r2SCAN gives the Sr-Pd compound SrPd₇ (space group P6₃/mmc, hexagonal) (remark: the magnetic order is undecided) a total magnetic moment per atom of 0.1 μB per atom.

r2SCAN gives InGa₃Ge₂S₂ (space group Pc, monoclinic) a calculated band gap of 0.9 eV.

r2SCAN predicts that the Y-Sc-Cu-Al compound YSc₂Cu₆Al₃ (space group C2/m, monoclinic) has a formation energy from the elements of -0.4 eV/atom.

r2SCAN gives the calcium copper oxide CaCu₂O₂ (space group I4₁/amd, tetragonal) a volume of 13 A^3/atom.

HSE06 predicts that the barium cadmium oxide Ba₂Cd₃O₅ (space group C2/m, monoclinic) has a calculated band gap of 1.8 eV.

r2SCAN predicts that Y2Zr2O7 (space group Fd-3m) has a density ρ of 5.43 g/cm^3, an energy relative to the most stable decomposition products of 55 meV per atom and a cohesive energy per atom of 7.37 eV/atom.

r2SCAN predicts that Ni5GeB2 (space group I4/mcm) has a total magnetic moment per atom of 0.0 μB per atom.

r2SCAN predicts that cristobalite-type BAsO₄ (112) has a surface energy of 0.8 J/m2.

HSE06 predicts that SrGe (space group P21/c) has a calculated band gap of 0.6 eV.

PBEsol predicts that the (001) face of lithium nickel silicide LiNi₂Si₂ (space group I4/mmm, tetragonal) (NSP calculation) has a WF of 3.5 eV.

r2SCAN+rVV10 predicts that the lithium calcium oxide Li₂CaO₂ (space group P6₃/mmc, hexagonal) has a density ρ of 2.40 g/cm^3 and a cohesive energy per atom of 4.56 eV/atom.

r2SCAN+U, at the ground state's structure gives SrLa2Sc2Al2SiO12 (space group I41/acd) an estimated E_C − E_5d(Ce³⁺) of 0.29 eV.